crystal; space group; case; theory; remark; isotropic ¹⁷O HFCC [MHz]; uniaxial hyperfine constant b of the oxygen-17 nucleus (A∥ = a + 2b) [MHz]; oxygen-17 quadrupole coupling constant (QCC) [MHz]; net spin within the atom's Voronoi cell [electrons]
alpha-quartz silicon dioxide; P3₂21; nitrogen-boron pair (NO–BSi), charge 0, spin 1, about C1 symmetry, nucleus: O with 1 B at 1.43 Å and 1 Si at 1.61 Å, 2.34 Å from the atom with the most spin; DD-PBE0 on HSE06 geometries; "the ground state is unsure; HSE06, which gave the structure, may spread the hole too far"; -15.9; -7.09; -6.17; 0.081